DFT results

Hf2FeCoIr2Al2 (space group P-4m2) | DFT-r2SCAN | logarithmic volume derivative of the magnetic moment 1.15 | bulk modulus −V(∂P/∂V) 207 GPa
Y2PoO2 (space group I4/mmm) | DFT-r2SCAN | shortest Y–O distance 2.25 Å | shortest Y–Po distance 3.50 Å